Formula, Symmetry, Functional, Net moment [μB/atom]
TiMoS3Te, No. 156, r²SCAN+rVV10, 0.12